Calculated properties

a bilayer of GaSe-type GaInSe2 (Se-Ga-In-Se from the bottom) with its upper layer shifted 1/6 of the cell's long diagonal from AbbA AbbA stacking (sites lettered from the bottom, anions in capitals, AbbA BccB is at 1/3) was studied in r2SCAN+rVV10 (remark: not checked against measurements), where its sliding energy measured from the AbbA BccB registry equals 48.47 meV per unit cell, its interlayer spacing d (between the facing atomic planes) equals 3.607 Å and its dipole potential step (upper vacuum relative to lower vacuum) equals -471.2 mV.
Within r2SCAN+rVV10, a bilayer of GaSe-type Ga2SSe (Se-Ga-Ga-S from the bottom) on GaSe with its upper layer shifted 5/12 of the cell's long diagonal from AbbA AbbA stacking (sites lettered from the bottom, anions in capitals, strained to a common lattice, AbbA BccB is at 1/3) (remark: not checked against measurements) is found to have a sliding energy measured from the AbbA BccB registry of 7.23 meV per unit cell, an interlayer spacing d (between the facing atomic planes) of 3.381 Å and a dipole potential step (upper vacuum relative to lower vacuum) of -233.4 mV.
Within rev-vdW-DF2, a bilayer of GaSe-type Ga2SSe (Se-Ga-Ga-S from the bottom) on GaSe-type Ga2SSe (S-Ga-Ga-Se from the bottom) midway between AbbA BccB and AbbA CaaC stacking (site order: bottom to top, uppercase = anion) (remark: not checked against measurements; sensitive to the choice of valence shells) is found to have a sliding energy measured from the AbbA BccB registry of 12.80 meV per unit cell and an interlayer spacing d (between the facing atomic planes) of 3.355 Å.